DFT results

LaAlPAs (#9), in the unit cell of InAlPAs / HSE06 / theoretical minimum direct energy gap 1.222 eV
Al2PAs (#12) / TM (remark: doubtful) / electron band mass 0.21 m_e